Computed values

Formula & Symmetry & Case & Method & Remark & Result \\
\hline
diamond-cubic Ge & Fd-3m & Pd on Ge's site, in its lowest form at each charge & DD-r²SCAN & the spin is unsure & donor level (+/0) above E$_v$ 0.09 eV; pressure coefficient of the (+1/0) transition level relative to the valence band maximum -8 meV/GPa; pressure coefficient of E$_C$ − ε(+1/0) 56 meV/GPa \\
P_Cl in free-standing monolayer BiOCl & - & - & dielectric-dependent range-separated hybrid r²SCAN & one charge is never the lowest in HSE06 (negative U); such values missed their lab check & double acceptor level (-/2-) above E$_v$ 3.09 eV; double acceptor level (-/2-) below E$_c$ 1.84 eV; ε(-1/-2) vs. vacuum -5.72 eV \\
zincblende ZnS & - & interstitial chromium atom & HSE & a lower state may be missing; less sure for a partly filled d or f shell; the host's gap may be too narrow; this method missed its lab check & double donor level (2+/+) above E$_v$ 1.04 eV; double donor level (2+/+) below E$_c$ 2.34 eV \\
Al2SbAs & P-4m2 & interstitial Na, an ordered alloy & r²SCAN+rVV10 with HSE06 band edges + a hydrogenic model with r²SCAN's band mass & a lower state may be missing; spin-orbit coupling matters here, and is left out & donor level (+/0) above E$_v$ 1.31 eV; donor level (+/0) below E$_c$ 0.02 eV \\
diamond cubic Si & - & antimony substitutional adjacent to a native silicon interstitial, net spin 1 μB at charge 0 and 0 μB at charge -1 & r²SCAN & it has rearranged away from the named sites; this method missed its lab check & acceptor level (0/-) above E$_v$ 0.57 eV; acceptor level (0/-) below E$_c$ 0.21 eV \\
normal spinel MgAl$_2$O$_4$ & - & interstitial titanium atom & HSE & a lower state may be missing; less sure for a partly filled d or f shell; the host's gap may be too narrow; this method missed its lab check & transition level (4+/3+) above E$_v$ 2.34 eV; transition level (4+/3+) below E$_c$ 4.84 eV; triple donor level (3+/2+) above E$_v$ 4.19 eV; triple donor level (3+/2+) below E$_c$ 2.99 eV; double donor level (2+/+) above E$_v$ 6.22 eV; double donor level (2+/+) below E$_c$ 0.96 eV \\
HfSiO$_4$ & I4$_1$/amd, tetragonal & beryllium-on-silicon substitution & DD-RSH-CAM & - & acceptor level (0/-) above E$_v$ 2.57 eV; acceptor level (0/-) below E$_c$ 6.33 eV; double acceptor level (-/2-) above E$_v$ 3.05 eV; double acceptor level (-/2-) below E$_c$ 5.85 eV \\
wurtzite ZnO & - & nitrogen-on-oxygen substitution adjacent to an interstitial hydrogen atom, net spin 1 μB at charge +3 and 0 μB at charge +2 & r²SCAN & one charge is never the lowest (negative U); the pair isn't bound at some charges; one charge would lose its carrier to a band; this method missed its lab check & triple donor level (3+/2+) above E$_v$ -0.50 eV; triple donor level (3+/2+) below E$_c$ 1.76 eV \\